r2SCAN+rVV10 gives a free-standing (101) film of 8 cation layers cut from polar orthorhombic (Pca21) HfO2 (polar axis c, with 1 × (F⁻ added on the positive face and H⁺ added on the negative face) per 36 Å² cell) (remark: not checked against measurements; sensitive to the arrangement of H; the k-mesh can miss a band edge) an electron affinity from the bulk CBM at the positive polar surface of 2.14 eV and an Eea relative to the bulk conduction-band edge (negatively polarised face) of 1.25 eV.
HSE06 on r2SCAN+rVV10 geometries predicts that a freestanding ZrO2 membrane with (010) faces and 8 cation layers, derived from the monoclinic P21/c polymorph (zero adsorbate coverage) (remark: not checked against measurements; the k-mesh can miss a band edge) has a mean electron affinity χ of the two faces, referenced to the bulk conduction band minimum of 3.59 eV.
r2SCAN+rVV10 predicts that a vacuum-separated Hf0.5Zr0.5O2 (011) slab containing 8 cation planes and constructed from the non-centrosymmetric orthorhombic structure (space group Pca2_1) (polar axis c, Hf and Zr in alternate planes, at +3% biaxial strain, with 1 × (OH⁻ added on the positive face and H⁺ added on the negative face) per 40 Å² cell) (remark: not checked against measurements; sensitive to the arrangement of H; the k-mesh can miss a band edge) has an electron affinity from the bulk CBM at the positive polar surface of 2.99 eV and an Eea relative to the bulk conduction-band edge (negatively polarised face) of 1.22 eV.